Computed values

Calculations on a two-dimensional crystal of ordered W0.25Mo0.75O3 (+0.5% uniaxial strain in its plane, at right angles to a shortest lattice vector) with rev-vdW-DF2 yield a calculated Eg of 0.00 eV.